{"compound": "the reaction cyclo[CH(SiCl2)CHCHCHCH]* → (Cp)* + SiCl2* on Si/Ti-terminated C54-TiSi2(131) (axes a < b < c)", "method": "rev-vdW-DF2", "Si-C bond length in the transition state (breaking bond) [Å]": 2.64, "transition-state imaginary-mode wavenumber with immobile slab atoms, sign dropped [cm⁻¹]": 222, "q_Bader(ads) at the TS [e]": -1.48, "zero-point energy correction to the forward activation energy [eV]": -0.05}